Simulation summary

HfZrGe2O8 (I-4) (-2% biaxial strain in the (001) plane) was studied in r²SCAN, where its electron effective mass equals 1.07 m_e.
Within GGA-PBEsol, rock salt silicon carbide (Fm$\bar{3}$m) is found to have an average DOS within approximately ±0.2 eV of the Fermi level of 0.150 states/eV per atom and a mean magnitude of the group velocity on the Fermi surface of 5.142 10⁵ m/s.
Within GGA-PBEsol, CoRhPt$_2$Cu$_2$ (Pmm2) (with the lattice vectors of CoRhNi$_2$Cu$_2$) is found to have a mean nearest-neighbor separation of 2.458 Å and a mean distance between the platinum site and the 12 closest atoms of 2.525 Å.
ordered Ga$_{0.5}$Al$_{0.5}$Sb (Cm) (+0.8% strain applied along the [001] axis) was studied in PBE0@PBE, where its theoretical lowest direct bandgap equals 1.552 eV.
Within PET-MAD-S 1.6 (machine-learned potential), Rb2PbCdI6 (No. 123) is found to have an atomic volume of 47 A^3/atom.
Within GGA-PBEsol, zinc selenide is found to have a bulk elastic modulus of 65 GPa. Experiment gives ZnSe (F-43m) a bulk modulus of 62.4 GPa (zincblende).
Sc$_2$AlP$_3$ (P$\bar{6}$m2) was studied in vdW-DF-cx, where its atomic volume equals 18 A^3/atom.
Within HSE06@PBE, Cs$_2$LiGaH$_4$F$_2$ (C2/m) (-1% strain applied along the [001] axis) is found to have a theoretical lowest direct bandgap of 3.613 eV.